According to optB88-vdW//rev-vdW-DF2, Si2 on the Al/Co-terminated (110) surface of CoAl (remark: the same calculation in rev-vdW-DF2 missed its lab check) has a ΔEf [SiH4(g)/H2(g) reference] of -1.08 eV.